Simulation summary

double perovskite calcium magnesium tungstate, H_i center by HSE06 (remark: further charges may be stable) → charge-state transition level (+/0) referenced to the VBM 4.22 eV, donor ionization energy (+/0) 0.63 eV, acceptor ionization energy (0/-) 4.84 eV, charge-state transition level (0/-) under the CBM 0.01 eV